Calculated properties

[RPBE//rev-vdW-DF2] cyclo-C(CHC)CHCHCHCH adsorbed on Mo(110) (remark: the same calculation in rev-vdW-DF2 missed its lab check): formation energy (against CH4(g) and H2(g)) = 7.74 eV
[HSE06-D3(BJ)//r2SCAN+rVV10] AlN(0001), with NH2 on three in four of the top Al atoms and NH3 on the rest, carrying the product of Mo(CO)6 → Mo(CO)5* + CO, reaction Mo(CO)5* + H2 → Mo(CO)4(H2)* + CO, 1.00 nm² cell (remark: not checked against measurements; the polar slab has an unscreened field): reaction energy (from the separated reactants to the adsorbed products) = 0.84 eV, reaction energy (from the separated reactants to the separated products) = 1.03 eV, desorption energy of the gaseous product = 0.19 eV
[r2SCAN+rVV10//rev-vdW-DF2] P2 on the mixed aluminum/iridium-terminated IrAl (110) surface (remark: the same calculation in rev-vdW-DF2 missed its lab check; an adsorbate's atoms are at most weakly bonded to each other): formation energy (against PH3(g) and H2(g)) = -2.76 eV
[r2SCAN+rVV10] hydroxylated α-cristobalite SiO2(101) (single silanols, 4.9 OH/nm²), band of the Si-Cl stretch of Cl bonded to Si (mixed with the skeletal bend at Si bonded to two C, Cl and O; one mode per cell) at the reacting site after the step O-H* + SiMe3Cl → O-SiMe2Cl* + CH4, 1.6 nm² cell (remark: such values missed their lab check in r2SCAN+rVV10; the product may have lower forms): harmonic wavenumber = 461 cm-1, harmonic wavenumber with D in place of H = 444 cm-1